Calculated properties

When Tl2Ba2USe6 [C2/m] is calculated with r²SCAN+rVV10, the computed spin-orbit-corrected direct band-gap energy is 0.82 eV.